Simulation summary

formula & symmetry & case & functional & result \\
\hline
titanium zirconium vanadium germanide Ti$_4$ZrV$_3$Ge$_4$ & I$\bar{4}$2m & - & r²SCAN & density of states within about 0.4 eV of the Fermi level 0.679 states/eV per atom; shear modulus (Hill average) 52.03 GPa; Young's modulus (Hill average) 139.5 GPa; highest zone-centre vibration of the computed cell 352.5 cm⁻¹; Poisson's ratio (Hill average) 0.341; longitudinal speed of sound in a polycrystal 5.831 km/s \\
ordered LaAg$_3$Al$_{0.5}$Ga$_{1.5}$ & P$\bar{6}$m2 & using the Sr$_2$Ag$_6$AlGa$_3$ cell parameters & r2SCAN+SOC & density of states within about 0.4 eV of the Fermi level 0.534 states/eV per atom \\
Ca-Y-Pt compound CaY$_2$Pt$_3$ & P4/mmm & - & GGA-PBEsol & density of states within about 0.4 eV of the Fermi level 0.460 states/eV per atom; highest zone-centre vibration of the computed cell 219.6 cm⁻¹ \\
ordered Ba$_{0.75}$Sr$_{0.25}$Mg & Im$\bar{3}$m & - & HSE & density of states within about 0.4 eV of the Fermi level 0.844 states/eV per atom; shear modulus (Hill average) 12.32 GPa; Young's modulus (Hill average) 29.63 GPa; highest zone-centre vibration of the computed cell 154.9 cm⁻¹; energy of mixing from BaMg and SrMg in the Pmma structure 7.482 meV/atom; Poisson's ratio (Hill average) 0.203 \\
Co2NiAl & P4/mmm & - & LDA & density of states within about 0.4 eV of the Fermi level 1.110 states/eV per atom; spin polarisation near the Fermi level -71.06 %; largest spin moment on one atom 1.423 μB \\
ordered Pd$_3$In$_{1.5}$Ga$_{0.5}$Ti & Cmmm & - & r²SCAN & density of states within about 0.4 eV of the Fermi level 0.458 states/eV per atom \\
ordered Ta$_5$Mo$_{0.5}$W$_{0.5}$ & C2/m & under biaxial strain of +1.5% in the (001) plane, other dimensions fixed & GGA-PBEsol & density of states within about 0.4 eV of the Fermi level 1.159 states/eV per atom; energy relative to the unstrained cell 11.39 meV/atom; mean in-plane stress, positive in tension 6.653 GPa \\
barium titanium phosphide BaTiP$_2$ & C2/m & - & GGA-PBEsol & density of states within about 0.4 eV of the Fermi level 0.341 states/eV per atom \\